DFT results

the aqueous cleavage of the Hf-O bond of Hf(OH)3-OHf(OH)3 (a cluster model of HfO2) by H3PO4 (3 further explicit waters, etchant at 1 mol/L, a path on which the metal first binds the new group) was studied in ωB97M-V/C-PCM//B3LYP-D4 (remark: this method missed its lab check; the change with temperature is unreliable; a lower path may exist; the metal has fewer neighbors than in many solids, so may react far more easily than its film; the metal may hold too few waters; ωB97M-V's barriers on metals are below measured ones; forms with a further bridge, which can be much lower, were left out), where its common logarithm of the transition-state theory (TST) rate per bond per second in 1 molar etchant at 80 °C equals 2.4 and its common logarithm of the transition-state theory (TST) rate per bond per second in 1 molar etchant at 160 °C equals 4.4.